DFT results

According to PBEsol, the band of the O-H stretch of hydrogen-bonded OH bonded to Si (the highest in wavenumber of 3 such; one mode per cell) at the reacting site after the step O-H* + Si(nPr)(OMe)3 → O-Si(nPr)(OMe)2* + MeOH on α-cristobalite SiO2(101) with 4.9 single silanols per nm² (1.6 nm² cell) (remark: such values missed their lab check in r2SCAN+rVV10; the product may have lower forms) has a harm. freq. of 3378 cm⁻¹. At the rev-vdW-DF2 level, the band of the Si-H stretch of SiH bonded to Ge and two Si (one mode per cell) at the reacting site after the step SiH4(g) → SiH3* + H* (at the two atoms of one dimer (bare Si and bare Ge)) on otherwise H-passivated Si(001)-(2×1) surface (in-plane cell area of 2.4 nm²) (remark: the product may have lower forms) shows a harm. freq. of 2075 cm⁻¹.